Computed values

Compound; Symmetry; Case; Method; Remark; Mean transverse strain ε_trans [%]
tetragonal ordered Ba0.5Sr0.5TiO3; P4/mmm, No. 123; +1.6% axial strain in the [001] direction; GGA-PBE; -; -0.388
trigonal ordered PtS1.4Se0.6; P3m1, No. 156; -0.8% axial strain in the [1-100] direction; rev-vdW-DF2; -; 0.448
rhombohedral AgCoMn2Sb2; R3m, No. 160; -1% axial strain in the [11-20] direction; GGA-PBE; -; 0.384
tetragonal Fe2MnNi2; P4/mmm, No. 123; -2.25% axial strain in the [001] direction; GGA-PBE; doubtful; 1.819
rhombohedral ordered In0.75Ga0.25P; R3m, No. 160; -1% axial strain in the [0001] direction; GGA-PBE; -; 0.229
rhombohedral Co2NiRuSi8; R3m, No. 160; -4.5% axial strain in the [11-20] direction; r²SCAN; -; 1.742
MgInAlO4; R3m; +1.5% uniaxial strain along [0001]; GGA-PBEsol; -; -0.435
trigonal CdMgO6Zn4; P3m1, No. 156; +0.5% axial strain in the [1-100] direction; GGA-PBEsol; -; -0.182
MnFeCo; P3m1; +2.4% uniaxial strain along [11-20]; GGA-PBEsol; doubtful; -0.466
wurtzite InN; P6_3mc, No. 186; +1.5% axial strain in the [1-100] direction; r²SCAN; -; -0.471
rhombohedral double perovskite Ba2BiO6Ta; -; -1% axial strain in the [0001] direction; GGA-PBEsol; -; 0.285
rhombohedral CoLi2Mn3O8; R-3m, No. 166; +2% axial strain in the [11-20] direction; GGA-PBE; -; -0.550
wurtzite SiGe; P63mc; -2.25% uniaxial strain along [1-100]; GGA-PBEsol; -; 0.436
rhombohedral AlC5Ta3Zr; R3m, No. 160; -2.25% axial strain in the [0001] direction; LDA; -; 0.519
rhombohedral AlAs3In6P4; R3m, No. 160; +0.5% axial strain in the [0001] direction; GGA-PBEsol; -; -0.116
wurtzite BeO; P6_3mc, No. 186; -0.8% axial strain in the [0001] direction; GGA-PBEsol; -; 0.131
rhombohedral BiSbTe3; R3m, No. 160; -0.75% axial strain in the [11-20] direction; PBE+D3(BJ); -; 0.243
rhombohedral ordered In0.25Ga0.75P; R3m, No. 160; +2.4% axial strain in the [1-100] direction; GGA-PBE; -; -0.521
CoIr2Si6; P-3m1; -1% uniaxial strain along [1-100]; GGA-PBE; -; 0.382
tetragonal Al3As2P; I-4m2, No. 119; +3.6% axial strain in the [001] direction; GGA-PBE; -; -1.090
rhombohedral ordered Sn0.25Si0.25Ge0.5; R3m, No. 160; +2.4% axial strain in the [0001] direction; GGA-PBEsol; -; -0.455
t-Te; -; +0.8% axial strain in the [1-100] direction; GGA-PBEsol; -; -0.206
ScInN2; R-3m; +1.2% uniaxial strain along [1-100]; GGA-PBE; -; -0.271
MgSi2; R-3m; +0.8% uniaxial strain along [0001]; GGA-PBEsol; -; -0.128